| Formula | Case | Method | Remark | Result |
|---|---|---|---|---|
| aqueous cleavage of the Ga-N bond of [Ga(OH)3-NH2]⁻ (a cluster model of GaN in an alkali) by F⁻ | 3 additional explicit H₂O, etchant at 1 mol L⁻¹, path starting with binding of the new group at the metal center | LC-ωPBE-D3(BJ)/SMD//B3LYP-D4 | this method missed its lab check; continuum solvation is poor at so high a charge; the metal has fewer neighbors than in many solids, so may react far more easily than its film; the metal may hold too few waters; ωB97M-V's barriers on metals are below measured ones | effective activation Gibbs energy at 25 °C (maximum rise above the lowest preceding minimum, reactants included) 54.1 kJ/mol; log10 of the Eyring rate constant per bond (s⁻¹) at 25 °C and 1 M etchant 3.3 |
| aq. H2SO5 oxidation of Ge(SiH3)2(OH)-SiH3 (Ge-Si bond, SiGe cluster model) | +3 explicit H2O, [preassociated etchant] = 1 M, one-step oxidation | PBE0-D3(BJ)/SMD//B3LYP-D4 | this method missed its lab check; ωB97M-V's barriers for Ge and SiGe are far above those from measured etch rates | effective activation Gibbs energy at 25 °C (maximum rise above the lowest preceding minimum, reactants included) 67.5 kJ/mol; lg(k/s⁻¹) per bond from Eyring theory at 25 °C and c(preassociated etchant) = 1 mol/L 1.0 |
| the aqueous cleavage of the Zr-O bond of Zr(OH)F2-OZr(OH)3 (a cluster model of ZrO2) by water | 3 further explicit waters, in pure water, hydrolysis | ωB97M-V/C-PCM//B3LYP-D4 | this method missed its lab check; the metal has fewer neighbors than in many solids, so may react far more easily than its film; the metal may hold too few waters; ωB97M-V's barriers on metals are below measured ones; forms with a further bridge, which can be much lower, were left out | effective activation Gibbs energy at 25 °C (maximum rise above the lowest preceding minimum, reactants included) 60.5 kJ/mol; log10 of the pseudo-first-order Eyring rate constant per bond in s⁻¹ at 25 °C in pure water 2.2 |
| the aqueous cleavage of the Si-C bond of SiF3-CH2NH2 (a cluster model of a low-k film, as made or after a plasma) by OH⁻ | 3 further explicit waters, etchant at 1 mol/L, associative path | DLPNO-CCSD(T)/CBS//B3LYP-D4 plus ωB97M-V/SMD solvation | this method missed its lab check | effective activation Gibbs energy at 25 °C (maximum rise above the lowest preceding minimum, reactants included) 114.2 kJ/mol; log10 of the Eyring rate constant per bond (s⁻¹) at 25 °C and 1 M etchant -7.2 |